Crystal & Space group & Case & Method & Remark & Result \\
\hline
the aqueous oxidation of the Si-Si bond of SiH(SiH3)2-SiH3 (a cluster model of silicon) by H2O2 with H3O⁺ & - & 3 further explicit waters, etchant at 1 mol/L, its parts already together, one-step oxidation & LC-ωPBE-D3(BJ)/SMD//B3LYP-D4 & this method missed its lab check; the change with temperature is unreliable & log10(k_Eyring/s⁻¹) per bond at 80 °C with 1 mol/L pre-associated etchant -13.0 \\
gaseous NHEt & - & name: ethylaminyl radical & ωB97X-D3(BJ) & - & shortest carbon–hydrogen bond length 1.092 Å; longest C-H bond 1.103 Å; separation between the carbon atoms 1.521 Å; C–N bond length 1.439 Å; N–H bond length 1.025 Å \\
Si & Fd-3m & Ge on Si's site at the intrinsic stacking fault on (111), charge 0 & r²SCAN (VASP) & - & Bader charge of Ge at the site nearest the fault plane -0.4 e; minimum Ge–Si separation for the site nearest the fault plane 2.395 Å; off-site shift Δr(Ge) at the site closest to the fault 0.01 Å; Bader charge on Ge in the bulk-like region far from the fault -0.4 e; distance from Ge to its nearest Si neighbor in the bulk-like region far from the fault 2.391 Å; off-site shift Δr(Ge) at a site remote from the fault 0.00 Å \\
non-crystalline In2O3 & - & O atom (bonded to 4 In at 2.08 to 2.41 Å), pristine, quenched model 1 & r²SCAN with semicore states & such values missed their lab check; a learned potential made the glass & ¹⁷O quadrupolar coupling constant C_Q 1.64 MHz \\
neutral Si atom interacting with a neutral Ir atom in vacuum & - & ΔE = E_pair − ΣE_atom, lowest electronic state identified & scalar-relativistic r²SCAN & not checked against measurements; lacks spin-orbit coupling, which matters here & interaction energy at a separation of 0.9 Å 188.6 eV; interaction energy at a separation of 1 Å 116.7 eV; interaction energy at a separation of 1.1 Å 71.02 eV; interaction energy at a separation of 1.2 Å 42.70 eV; interaction energy at a separation of 1.3 Å 24.90 eV; interaction energy at a separation of 1.4 Å 13.48 eV \\
pristine (101) facet of anatase TiO2 & - & surface O atom (bonded to 3 Ti, and to Hf of the adsorbate; 0.5 Å below the adsorbate-free surface's top heavy atom) beside the adsorbed product of the step Hf(NMe2)4 → Hf(NMe2)3* + NMe2*, adsorbed at an areal density of 0.86/nm² & r²SCAN ΔSCF on r²SCAN+rVV10 geometries & its lab check passed, but had no case like this; the product may have lower forms & O 1s BE (vs. E_vac of the adsorbate-free surface, one-point calibration to experiment) 536.04 eV; ΔBE(O 1s) vs. the substrate peak 0.45 eV; initial-state term of ΔE_B(O 1s) relative to the substrate line 0.25 eV; final-state component of the O 1s CLS (referenced to the substrate line) 0.20 eV \\
fluorinated wurtzite ZnO(10-10), with 11.9 F per nm² & - & reaction Zn* + F* + Hacac(g) → Zn(acac)* + HF(g) at a top Zn atom (originally bonded to 4 F and 1 O), 1.34 nm² cell & HSE06-D3(BJ)//r²SCAN+rVV10 & not checked against measurements; the surface is metastable, as it has a lower form & ΔE_uptake of the ligand -0.62 eV \\
Br atom elimination upon electron attachment to isolated GaBr3(C2H4) yielding GaBr2(C2H4)⁻ as fragments held weakly together & - & - & PBE0-D3(BJ)//ωB97X-D3(BJ) & not checked against measurements & thermochemical threshold E_th(0 K) 0.70 eV \\
Si(001)–SiO2 interface & - & O atom (bonded to 3 Si at 1.76 to 1.85 Å; 1.8 Å from the defect's centre; 4.3 Å into the amorphous SiO2 from the interface) at a Si dangling bond (backed by three O) (charge +1; 3.4 Å into the amorphous SiO2 from the interface) in a stack & PBEsol ΔSCF on HSE06 geometries & atoms' shifts narrowly missed their lab check; one small model of the interface; a final state kept from drawing electrons into an empty level & O 1s binding energy shift with respect to the same atom without the defect 2.59 eV; initial-state O 1s binding energy shift relative to the same atom in the defect-free structure 2.97 eV; final-state (screening) contribution to the O 1s binding energy shift relative to the same atom in the defect-free structure -0.38 eV \\
tetragonal (P42/nmc) ZrO2 with Si on 6.25% of the cation sites and Ce on 6.25% of the cation sites & - & stress-free, one quasi-random Zr28Si2Ce2O64 cell & r²SCAN+rVV10 & the tetragonal cell is distorted, and is tetragonal only on average & average QTAIM atomic charge of Si 3.31 e; average QTAIM atomic charge of Zr 2.70 e; average QTAIM atomic charge of Ce 2.43 e; average QTAIM atomic charge of O -1.36 e \\
neutral He atom interacting with a neutral Ru atom in vacuum & - & lowest state found, φ defined by V(r) = (Z_1Z_2e²/4πε_0r)φ(r) & scalar-relativistic r²SCAN & not checked against measurements & screening function χ at an internuclear separation of 1.3 Å 0.00374; screening function χ at an internuclear separation of 1.4 Å 0.00265; screening function χ at an internuclear separation of 1.5 Å 0.00202; screening function χ at an internuclear separation of 1.6 Å 0.00171; screening function χ at an internuclear separation of 1.8 Å 0.00111; screening function χ at an internuclear separation of 2 Å 0.000715 \\
reaction [Hf(C3H2O4)(OH)2(H2O)4] ⇌ [Hf(C3H2O4)(OH)3(H2O)]⁻ + 2 H2O + H⁺ in aqueous solution & - & ligand, in any protonation state: malonate & PBE0-D3(BJ)/SMD//B3LYP-D4 with 12 explicit outer waters & the same calculation in ωB97M-V/SMD missed its lab check; the method's mean absolute error on like measurements is 2.2 log units & acid dissociation constant (pKa) at 25 °C -0.8 \\